Computed values

## Li2PuAt6 (space group P-31m)
r2SCAN+rVV10 results
E_f: -1.0 eV/atom

## ordered Ta0.5Nb2.5Pt (space group P-4m2)
DFT-r2SCAN results
electric field gradient (EFG) Vzz at tantalum nuclei: 9.54 ×10²¹ V/m²
tantalum electric field gradient (EFG) asymmetry parameter: 0.00
absolute value of eQV_zz/h at the tantalum nucleus: 731 MHz
highest-frequency Ta NQR line: 157 MHz

## CsGeTaS5 (space group P-1)
r2SCAN+rVV10 results
elastic constant C11: 89.9 GPa
elastic constant C12: 5.4 GPa
elastic constant C13: 16.5 GPa
elastic constant C22: 27.1 GPa
elastic constant C23: 18.8 GPa
elastic constant C33: 55.1 GPa

## Ba5PdP (space group P2_1/m)
r2SCAN+rVV10 results
E_f: -0.6 eV/atom